1. orthorhombic Ni₂Si in No. 62, off-center H_Ni, Ni 4c site with nearest-neighbor Si at 2.29 Å: r2SCAN + defect scattering theory (remark: not checked against measurements) average residual resistivity per at.% over crystal directions, dilute limit 11.9 μΩ cm per at.%, a-axis residual resistivity per atomic percent in the dilute limit 9.47 μΩ cm per at.%, residual resistivity increase per at.% of defects along [010], dilute limit 11.1 μΩ cm per at.%, residual resistivity increase per at.% of defects along [001], dilute limit 15.1 μΩ cm per at.%
2. tetragonal Al₃Hf in No. 139, Hf_Al-V_Al pair, tetragonal D0_22-ordered, space group I4/mmm (No. 139): RPBE (remark: the same calculation in r2SCAN missed its lab check on diffusion in compounds; its lowest form is Hf vacancy plus 2 × Hf on Al's site) effective defect formation energy in the stoichiometric compound at 300 °C 2.31 eV
3. a-HfO₂ slab with 6.7 surface OH per nm², reaction O-H* + Ru(EtCp)2 → O-Ru(EtCp)* + EtCpH (Ru(EtCp)2 = bis(ethylcyclopentadienyl)ruthenium) at a full inhibitor layer of bis(dimethylamino)dimethylsilane (bound by SiMe2(NMe2)2 + H* → SiC4H12N* + C2H7N; 1.7 per nm²), cell footprint 1.19 nm²: ωB97M-V//r2SCAN+rVV10 (remark: not checked against measurements; a surface atom is drawn up, over an unknown barrier; one patch of a glass that a learned potential made) reaction energy with the products still adsorbed, referenced to the separated reactants 2.65 eV
4. gas-phase reaction Al(CH3CH(CH2)CH3)2(CH2CHCH2) → Al(CH3CH(CH2)CH3)(CH2CHCH2)(CH3) + CH3CHCH2: RPBE//PBE0-D3(BJ) (remark: not checked against measurements) reaction enthalpy ΔrH at T = 298 K 29.8 kJ/mol
5. wurtzite GaN with 33.3% Y on the cation sublattice, film orientation (0001), -3% biaxial strain, single quasi-random Ga₃₂Y₁₆N₄₈ supercell, lowest unconstrained path located for switching 48 formula units: r²SCAN (remark: not checked against measurements) activation barrier for ferroelectric switching 42.6 meV per formula unit
6. an N vacancy near the interface of pseudomorphic Al0.25Ga0.75N on GaN(0001), 0.9 Å into the GaN from interface 2, the N face, (000-1), of GaN against Al0.25Ga0.75N, at a site bonded to 1 Al + 3 Ga: HISS (remark: one site in one model; a metastable level in HSE06; the same calculation in HSE06 missed its lab check) defect transition level (+3/+2) above EV of GaN 1.03 eV, defect transition level (+2/+1) above EV of GaN 0.87 eV
7. InGaZnO₄ quenched into the amorphous state at 270 K ps⁻¹, O atom (bonded to 1 Ga and 2 Zn; 3.47 Å from the defect) at interstitial H (charge +1; as a hydroxyl; nearest metals Ga at 2.3 Å, Zn at 2.5 Å, Zn at 2.6 Å, Ga at 2.6 Å and Zn at 2.8 Å): HSE06 on r2SCAN geometries (remark: such values missed their lab check; a learned potential made the glass; includes a lasting rearrangement of the glass) ¹⁷O C_Q 4.41 MHz
8. 4H-SiC in No. 186, interstitial oxygen diffusion, path: the lowest for long-range travel within one plane, charge 0: PBEsol (remark: not checked against measurements) migration barrier 2.61 eV
9. reaction Ir(cod)* + O* → Ir* + cyclo[CH(O)CH2CH2CHCHCH2CH2CH]* on Ir(211), cod: 1,5-cyclooctadiene: RPBE//rev-vdW-DF2 (remark: a much lower path may exist; only an estimate, as no saddle converged; further bonds break past the saddle) reaction barrier referenced to the separately adsorbed reactants 3.46 eV
10. (100)-oriented 180° domain wall in tetragonal PbTiO₃: r2SCAN+rVV10 (remark: this method missed its lab check) 2ξ (tanh wall profile) 2.8 Å
11. the reactant complex of the gas-phase reaction Hf(MeCp)2(CH3)2 + HOSiH2OSiH2OH → Hf(OSiH2OSiH2OH)(MeCp)2(CH3) + CH4, singlet; second reactant: a molecular model of a pair of neighbouring silanols; surface modeled: silica: PBE0-D3(BJ)//ωB97X-D3(BJ) (remark: not checked against measurements) ΔH_298 with respect to the isolated reactants -32.4 kJ/mol
12. amorphous Si3N4 with 4.3 NH2 and 4.3 NH per nm², etch step (*N)3Si(NH2) + H2O(g) → (*N)2Si(NH2)(OH) + *NH (H2O breaking the Si-N back bond), at the Si that starts bonded to N at 1.73, N at 1.73, N at 1.79 and N at 1.79 Å, whose 1.79 Å bond breaks, 1.16 nm² cell: HSE06-D3(BJ)//r2SCAN+rVV10 (remark: one patch of a glass that a learned potential made; one site of one small amorphous model; the surface is metastable, as it has a lower form) computed initial thin-slab band gap including surface states 4.34 eV, highest occupied orbital energy of the initial slab on the absolute vacuum scale -5.17 eV, slab LUMO energy vs. vacuum before the reaction step -0.83 eV, computed thin-slab bandgap (transition state, surface states included) 4.44 eV
13. triclinic ordered Hf₀.₅Zr₀.₅O₂ in No. 2, B_O, ordered alloy, 2i site coordinated by 1 Hf, 2 Zr and 1 O, mean distance 2.20 Å: HSE06 (remark: the host's gap may be too narrow) transition level ε(3+/+) measured from the VBM 3.69 eV, transition level ε(3+/+) measured down from the CBM 1.76 eV, transition level ε(+/-) measured from the VBM 4.56 eV, transition level ε(+/-) measured down from the CBM 0.89 eV, transition level ε(-/3-) measured from the VBM 4.72 eV, transition level ε(-/3-) measured down from the CBM 0.73 eV
14. cubic CaPb₃ in No. 221: PBEsol + Boltzmann transport with electron-phonon scattering (remark: the same calculation in r2SCAN missed its lab check; the lattice has imaginary phonons at 295 K in one or more functionals; may not be converged) electron-phonon resistivity ρe-ph at T = 295 K 21.4 μΩ-cm, phonon-limited electron mean free path at 295 K, calculated as ρλ divided by the phonon-limited resistivity 10.4 nm
15. atomic hydrogen adsorbed on the silicon-terminated (111) surface of NiSi₂, H coverage 2.0 atoms/nm², lowest-energy site: RPBE on rescaled rev-vdW-DF2 geometries (remark: the same calculation in rev-vdW-DF2 missed its lab check on pure metals) adsorption energy of H relative to ½ H₂(g) (negative = exothermic) -0.22 eV
16. the gas-phase dissociative ionization e⁻ + Se(SH)2 → Se(SH) + SH⁺ + 2 e⁻: CCSD(T)//ωB97X-D3(BJ) (remark: not checked against measurements) thermochemical reaction threshold ΔE(0 K) 12.47 eV
17. the gas-phase reaction SiHMe(OEt)2 + H2O → SiHMe(OH)(OEt) + EtOH: PBE0-D3(BJ) (remark: not checked against measurements; the barrier from the reactants' complex may be much higher) apparent enthalpy barrier of the single step at 298 K, relative to infinitely separated reactants 84.0 kJ/mol, entropy of the transition state relative to the separated reactants at 298 K and 1 bar, single step -167 J/(mol K)
18. α-quartz SiO2 in P3221, Y on Si's site, charge +1, spin 1, about C1 symmetry, nucleus: O with 2 Si at 1.61 Å, 5.17 Å from the atom with the most spin: HSE06 (remark: a lower, rearranged state exists) isotropic part of the ¹⁷O hyperfine tensor -1.91 MHz, ¹⁷O anisotropic hfi parameter (A∥ − a)/2 -8.33 MHz, quadrupolar coupling constant χ of oxygen-17 -4.86 MHz, η 0.68, integrated spin magnetization in the atom's Voronoi volume 0.088 electrons, net s-electron spin within the atom's projector augmented-wave sphere 0.001 electrons
19. gas-phase reaction GeF4(CO) → GeF4 + CO: ωB97M(2)//PBE0-D3(BJ) (remark: not checked against measurements; a ligand is only loosely held) bond dissociation enthalpy, ΔH_298 5.7 kJ/mol
20. MoOCl₃ on Mo(110) with 23.2 preadsorbed B atoms per nm², 1.12 nm² of surface per periodic cell: r2SCAN+rVV10//rev-vdW-DF2 (remark: the same calculation in rev-vdW-DF2 missed its lab check on clean surfaces; an adsorbed state may be short-lived; it may split as it lands) change in adsorption energy relative to the clean surface (positive = weaker binding) 2.32 eV
21. a-In-Ga-O (cation ratio In:Ga = 1:5), 12 In atoms, quenched structure 1, no defects: r²SCAN (remark: not checked against measurements; a learned potential made the glass) initial-state In 1s core-level shift (CLS) from the mean binding energy of all In sites, averaged over the 6 with 5 O nearest neighbours 0.15 eV, initial-state In 1s core-level shift (CLS) from the mean binding energy of all In sites, averaged over the 6 with 6 O nearest neighbours -0.15 eV
22. c-In₂O₃, B_In, In site symmetry C2, defect charge 0, B off-site (interstitial + vacancy type): r²SCAN off-center displacement of B 1.03 Å
23. the aqueous cleavage of the Si-O bond of Si(CH3)2(OH)-OSiH3 (a cluster model of a low-k organosilicate) by water, 3 further explicit waters, in pure water, associative path: LC-ωPBE-D3(BJ)/SMD//B3LYP-D4 (remark: this method missed its lab check) effective activation Gibbs energy at 25 °C (maximum rise above the lowest preceding minimum, reactants included) 130.0 kJ/mol, lg(k/s⁻¹) per bond from Eyring theory in pure H2O at 25 °C -10.0
24. t-ZrO₂ (100) slab in vacuum (P42/nmc, 8 cation layers), each surface loses 2 O per 37 Å² cell and gains 2 F per O lost, hkl referred to a 3.6 × 3.6 × 5.2 Å cell: r2SCAN on r2SCAN+rVV10 geometries (remark: not checked against measurements; rough, as the bare film leaves this phase) ΔE per O → 2 F exchange vs. the bare slab (HF in, H₂O out, negative if favorable) -2.118 eV
25. gas-phase ion-pair formation e⁻ + MgMe → Mg⁺ + CH3⁻ + e⁻: ωB97M-V//ωB97X-D3(BJ) (remark: not checked against measurements) thermochemical reaction threshold ΔE(0 K) 8.56 eV
26. tetragonal (P42/nmc) HfO₂ co-doped with 6.25 at.% Al and 6.25 at.% Nb (cation basis), σ = 0, single SQS configuration, Hf₂₈Al₂Nb₂O₆₄: PBEsol (remark: not checked against measurements; the tetragonal cell is distorted, and is tetragonal only on average) shortest lattice parameter of the pseudocubic cell 5.031 Å, median of the three pseudocubic lattice parameters 5.071 Å, longest pseudocubic lattice constant 5.219 Å
27. one Ca interstitial in organosilicate glass (SiCOH) with one CH3 per Si, charge state 0, averaged over the lowest-energy site in each cell: r2SCAN+rVV10 on r2SCAN geometries (remark: not checked against measurements; the glass is a bond-switching model) insertion energy relative to bulk Ca -0.13 eV, incorporation energy relative to an isolated Ca atom -2.37 eV
28. initially bare Si(100), with buckled dimers (p(2×2)), after adsorbing 6.8 HCl per nm², 1.18 nm² cell: r2SCAN+rVV10 (remark: a rebuilt layer, which a real surface needn't reach; this method missed its lab check on level shifts) E_HOMO of the slab (vs. vacuum level) -6.08 eV, E_CBM − E_vac of the slab -4.46 eV
29. the gas-phase dissociative electron attachment e⁻ + BF(OH)2 → B(OH)2 + F⁻: B2GP-PLYP-D3(BJ)//ωB97X-D3(BJ) (remark: not checked against measurements) thermochemical reaction threshold ΔE(0 K) 3.81 eV
30. gas-phase conversion of Al(C₂H₅)₃ to Al(C₂H₅)₂(HCOO) via protonolysis by HCOOH with release of C₂H₆: ωB97M-V//ωB97X-D3(BJ) enthalpy change of the reaction at 298 K -223.8 kJ/mol, ΔG_rxn (100 °C, 1 bar) -210.7 kJ/mol, ΔG_rxn (200 °C, 1 bar) -207.7 kJ/mol, ΔG_rxn (300 °C, 1 bar) -204.6 kJ/mol, ΔG_rxn (400 °C, 1 bar) -201.5 kJ/mol
31. bare Al(110) following fluorine adsorption, 1.1 × 10¹⁴ cm⁻² F added, simulation cell with a 0.90 nm² cross-section parallel to the surface: rev-vdW-DF2//r2SCAN+rVV10 (remark: r2SCAN+rVV10 missed its lab check on level shifts) surface work function 4.75 eV, change in surface work function compared with the surface before modification 0.49 eV
32. orthorhombic Cu₃Al in No. 59, V_Al, with lattice parameters ordered a < b: r²SCAN point-defect relaxation volume from a 128-site supercell calculation -5.2 Å3